Calculated properties

At the HSE06 hybrid DFT level, an oxygen vacancy in an O-rich Mo(110)/a-Al2O3/Mo(110) stack (6.2 additional O per nm²) (in amorphous Al2O3, 8.2 Å from the outermost electrode layer at interface 1, site with 3 Al nearest neighbours, areal density 8.9×10¹³ cm⁻²) (remark: one site in one model; only metastable here; not checked against measurements) shows a defect formation energy at the electrode Fermi level, referenced to O2 molecules of 6.62 eV, an energy cost of moving oxygen from this site to an interstitial site deep in the electrode (negative when favourable) of 5.93 eV and an energy change on moving this site's O atom to the closer interface (negative if energetically favorable) of 2.14 eV.
According to DFT (PBEsol), an nitrogen vacancy in an O-excess (5.2 nm⁻²) stack of amorphous HfO2 between TiN(001) electrodes (in the interfacial atomic layer of the electrode at interface 1, 1 Hf and 5 Ti nearest neighbours, areal density 8.6×10¹³ cm⁻²) (remark: one site in one model; the defect moves or rebonds away from this site; not checked against measurements) has a defect formation energy at the electrode Fermi level, referenced to N2 molecules of 1.04 eV.